DFT (r2SCAN) run on Ga₇Sb₅As₂ (R3m, No. 160), at 2 GPa (remark: without LO-TO splitting) finished: maximum zone-center phonon frequency (no LO-TO splitting) = 265 cm⁻¹
DFT (PBEsol) run on TaNiSi (F-43m), at 20 GPa (remark: without LO-TO splitting) finished: maximum zone-center phonon frequency (no LO-TO splitting) = 360 cm⁻¹